DFT results

r2SCAN predicts that VCo2P2O9 in I4cm has a calculated E_CBM − E_VBM over the mesh k-points only (may exceed the true E_g, taken as 0 if below 0.1 eV) of 1.41 eV.

GFN1-xTB (tight binding) gives ordered Si0.5Sn0.5 in Imm2 ((001) in-plane biaxial strain of +2.4%) an energy difference ΔE with respect to the unstrained lattice of 7.427 meV per atom and a mean in-plane normal stress in the tension-positive convention of 1.820 GPa.

LDA gives rock-salt GeSe in Fm-3m a G_H of 49.22 GPa, a VRH Young's modulus of 119.7 GPa, an elastic stiffness coefficient c11 of 195.8 GPa, an elastic stiffness coefficient c12 of 7.40 GPa, an elastic stiffness coefficient c44 of 30.87 GPa and a Poisson's ratio from the Hill-averaged bulk and shear moduli of 0.216.

PBE predicts that CaCdF4 in Cmmm has a calculated smallest direct gap of 4.483 eV.

PBEsol predicts that SrGaGeH in P3m1 (remark: doubtful) has a nearest-neighbor distance averaged over all atoms of 2.135 Å.

rigid-ion Morse (force field) gives ordered Sn0.5Ge0.5O2 in Pmn21 ((010) in-plane biaxial strain of -1%) a volume per atom of 11 Å3/atom.

LDA gives ordered In0.5Al0.5Sb in P-4m2 (remark: without LO-TO splitting) a top zone-centre optical mode of 316 cm-1.

PBEsol gives ordered Co2Hf0.5Zr0.5Si2 in C2/m a near-Fermi-level density of states (DOS, window half-width ≈ 0.2 eV) of 0.512 states/eV per atom.

rev-vdW-DF2 gives Ge2Sn in I4/mmm a ρ of 6.697 g/cm³, a nearest-neighbor distance averaged over all atoms of 2.930 Å, an a-axis lattice constant of 3.528 Å, a lattice parameter c of 10.52 Å and an average Sn-site bond length (8 nearest neighbors) of 3.196 Å.

PBEsol gives CuPt-ordered GaAlAs2 in R3m a bulk elastic modulus of 65 GPa.

PET-MAD-S 1.6 (machine-learned potential) predicts that YGaN2 in P3m1 (remark: without LO-TO splitting) has a top zone-centre optical mode of 664 cm-1.

PBEsol predicts that Zn3CdMg2O6 in R3 (+2.4% uniaxial deformation along [0001], cell otherwise fixed) has a lowest zone-center optical phonon frequency (negative if imaginary) of 81.97 cm-1.